DFT results

crystal; space group; case; method; remark; result
TiN(100) surface without adsorbates; -; reaction Hf(NEtMe)4 → Hf(NEtMe)3* + NEtMe* (dissociative adsorption), 1.16 nm² slab cell; r²SCAN+rVV10; "not checked against measurements; its electronic state is in doubt"; adsorption energy before reaction (negative if bound) -2.83 eV
*SiH₃Cl → *SiH₂Cl + *H on t-MoSi₂(112) (tetragonal phase, Si-terminated); -; -; RPBE//rev-vdW-DF2; -; energy of the transition state relative to the gas-phase reactant 0.48 eV
elementary step CH₂C(C)O* + O* → CHC(C)O* + OH* on Rh(211); -; -; optB88-vdW//rev-vdW-DF2; not checked against measurements; reaction energy (each species adsorbed separately) -0.01 eV
bare Ru(0001) surface; -; "bis(2,4-dimethylpentadienyl)ruthenium adsorbed on a full inhibitor layer of aniline (bound by aniline → C6H6N* + ½ H2; 1.9 per nm²), less one molecule per cell,, lateral cell area: 1.57 nm²"; r²SCAN+rVV10; -; "shortest distance from the molecule's C to the surface's Ru 2.17 Å; shortest distance from the molecule's Ru to the surface's Ru 2.63 Å; height of the precursor's Ru above the undisturbed layer's top heavy atom 0.1 Å; net Bader charge of the adsorbed molecule -0.94 e"
(110) surface of tungsten with a 2×1 superstructure of oxygen in threefold hollows at half-monolayer coverage; -; "surface W atom (bonded to 14 W; 3.4 Å below the surface's top heavy atom; one of 16 alike)"; r²SCAN on r²SCAN+rVV10 geometries; -; "Bader charge of W (ground state) 0.04 e; Bader charge of W (with the core hole, counting its charge) -0.65 e; range of the initial-state W 4f7/2 shifts over the like atoms (highest less lowest) 0.05 eV"
bulk solid LaCl₃; P63/m; etch reaction LaCl3(s) + Hhfac(g) → LaCl2(hfac)(g) + HCl(g); HSE06-D3(BJ)//r²SCAN+rVV10; only r2SCAN+rVV10 has a lab check's verdict; overall reaction energy per atom removed 3.09 eV
zinc-blende InP; F4̄3m; point defect Crᵢ; r²SCAN+rVV10; a lower state may be missing; "unpaired electrons (charge +2) 4; unpaired electrons (charge +1) 5; local moment on the Cr atom (charge +2, in its PAW sphere) 3.33 μB; local moment on the Cr atom (charge +1, in its PAW sphere) 3.59 μB"
a-SiO₂ (4.1 Si-CH₃/nm²); -; "surface Si atom (bonded to 2 O and C, and to O of the adsorbate; 1.8 Å below the adsorbate-free surface's top heavy atom) beside reacted hexafluoroacetylacetone (enol) (turned into C6H5F6O2 (with CH3 from the slab, on Si)), adsorbate coverage of 0.69 per nm²"; r²SCAN+rVV10; "one small patch, and a learned potential made the glass; other products may be lower"; "bond length Si-O 1.63 Å; bond length Si-C 1.83 Å; bond length Si-O (to the adsorbate) 1.65 Å"
diamond cubic Si; -; point defect Liᵢ, charge state +1; DFT-r2SCAN; -; "distance from Li to Si (the 4 nearest Si) 2.44 Å; stretching force constant between Li and Si (the 4 nearest Si) 2.8 eV/Å²; distance from Li to Si (the 5th to 10th nearest Si) 2.74 Å; stretching force constant between Li and Si (the 5th to 10th nearest Si) 0.9 eV/Å²"
gas-phase dissociation Ir(acac)(C4H6)⁺ → Ir(acac) + 1,3-C4H6⁺; -; acac: acetylacetonato, ligand: butadiene; ωB97M-V//ωB97X-D3(BJ); not checked against measurements; dissociation energy at 0 K 5.91 eV
the gas-phase reaction Ni(CH2CHCH2)2 → Ni(CH2CHCH2) + CH2CHCH2; -; -; ωB97M(2)//PBE0-D3(BJ); "not checked against measurements; far from the other functionals"; reaction enthalpy at 298 K 418.0 kJ/mol
HBr on the fully Si–H terminated 4H-SiC(0001) surface; -; molecular adsorption, coverage 1.02 nm⁻²; ωB97M-V//r²SCAN+rVV10; not checked against measurements; adsorption energy (negative if bound) -0.14 eV
alpha-Ge; -; point defect Asᵢ, charge state -1; DFT-HSE06; from a small supercell, whose images affect the defect strongly; "on-site force constant of As (softest direction) 6.7 eV/Å²; on-site force constant of As (intermediate direction) 10.0 eV/Å²; on-site force constant of As (stiffest direction) 16.6 eV/Å²"
pristine Cu(100); -; ordered monolayer of the thiol C2H6S (R-SH → RS* + ½ H2, R = ethyl), 3.94 molecules/nm², 1 per cell; rev-vdW-DF2; without the metal adatoms that real thiolates bind; "mean number of bonds to the surface 4 per molecule; mean bond length from the molecule's S to the surface's Cu 2.34 Å"
low-density amorphous structure of InGaZnO₄ at 5.53 grams per cubic centimetre; -; "O atom (bonded to 3 Ga; 3.15 Å from the defect) at an O vacancy holding one H (charge +1; as H on metal; the missing O was bonded to 3 Ga and 1 Zn; nearest metals Ga at 2.1 Å, Zn at 2.2 Å, Ga at 2.4 Å, Ga at 2.5 Å and Ga at 3.1 Å)"; LAK on r²SCAN geometries; "such values missed their lab check; a learned potential made the glass; the structure isn't a minimum in HSE06"; quadrupole coupling C_Q of ¹⁷O 5.13 MHz
scandium-doped HfO₂ in the polar Pca2_1 phase, Sc on 12.5% of cation sites with compensating V_O on 3.12% of O sites; -; σ = 0, Hf₂₈Sc₄O₆₂ SQS (one configuration), monodomain, direction 1 = longest axis, direction 3 = +P defined from the fluorite structure; r²SCAN+rVV10; -; "clamped-ion piezoelectric constant e33 0.52 C/m²; internal-strain part of the piezoelectric constant e33 -1.49 C/m²; clamped-ion elastic constant C33 446 GPa"